Computed values

| Formula | Symmetry | System | Functional | Remark | Result |
|---|---|---|---|---|---|
| 4H-carborundum | #186 | As-Ti pair (AsSi–TiSi), 4H polytype, charge 0, spin 1/2, on the hexagonal site of Si and the quasi-cubic site of Si, about Cs symmetry, nucleus: Ti with 4 C at 2.01 to 2.13 Å, part of the defect and with the most spin | r2SCAN on HSE06 geometries | - | local spin population from Voronoi analysis 0.726 electrons |
| monoclinic HfO2 | P21/c | Sn on Hf's site next to interstitial N, charge 0, spin 1/2, about C1 symmetry, nucleus: Sn with 5 O at 2.02 to 2.14 Å and 1 N at 2.09 Å, part of the defect, 2.09 Å from the atom with the most spin | HSE | - | local spin population from Voronoi analysis -0.003 electrons; PAW-sphere s spin population of the atom -0.005 electrons; integrated p spin density inside the atomic PAW sphere -0.003 electrons; atomic d spin population ρd (PAW sphere) 0.002 electrons; f-electron spin density integrated over the atomic PAW sphere 0.002 electrons |
| diamond cubic Si | Fd-3m | B on Si's site next to Se on Si's site, charge 0, spin 1/2, about Cs symmetry, nucleus: Si with 4 Si at 2.36 Å, 8.07 Å from the atom with the most spin, mean of 2 alike | r2SCAN on HSE06 geometries | probably depends on the cell's size | local spin population from Voronoi analysis 0.006 electrons |
| GaP (gallium(III) phosphide) | - | Sn replacing P (SnP), charge 0, spin 1/2, about C1 symmetry, nucleus: P with 4 Ga at 2.36 to 2.38 Å, 3.82 Å from the atom with the most spin | PBEsol on HSE06 geometries | - | local spin population from Voronoi analysis 0.052 electrons |
| Si2N2O (disilicon dinitride oxide) | #36 | Ni replacing Si (NiSi), charge +1, spin 5/2, about C1 symmetry, nucleus: Ni with 1 O at 1.75 Å and 3 N at 1.85 to 1.89 Å, part of the defect and with the most spin | HSE | - | local spin population from Voronoi analysis 1.981 electrons; PAW-sphere s spin population of the atom -0.006 electrons; integrated p spin density inside the atomic PAW sphere 0.028 electrons; atomic d spin population ρd (PAW sphere) 1.905 electrons |
| Ge (germanium) | - | Mn on a lattice site (MnGe), at the measured lattice, charge -2, spin 5/2, about Td symmetry, nucleus: Ge with 4 Ge at 2.44 to 2.45 Å, 8.0 Å from the atom with the most spin, mean of 12 alike | PBEsol on HSE06 geometries | - | local spin population from Voronoi analysis 0.007 electrons |
| GaN (gallium(III) nitride) | - | Mn-P pair (MnGa–PN), charge 0, spin 2, about C3v symmetry, nucleus: Ga with 4 N at 1.93 to 1.98 Å, 2.86 Å from the atom with the most spin, mean of 3 alike | HSE | - | local spin population from Voronoi analysis 0.003 electrons; PAW-sphere s spin population of the atom 0.001 electrons; integrated p spin density inside the atomic PAW sphere -0.001 electrons; atomic d spin population ρd (PAW sphere) 0.002 electrons |
| HfZrO4 (hafnium zirconate) | #7 | Mg-W pair (MgHf–WHf), polar orthorhombic phase, Hf and Zr in alternate (001) planes, charge -2, spin 1, about C1 symmetry, nucleus: Hf with 7 O at 2.05 to 2.25 Å, 3.53 Å from the atom with the most spin | HSE | - | local spin population from Voronoi analysis 0.003 electrons; atomic d spin population ρd (PAW sphere) 0.002 electrons |